Calculated properties

DFT (PBE) gives LiCd₅Ag₆Sn₄ (Fmm2) an average distance from Cd to its 12 nearest neighbors of 3.135 angstrom.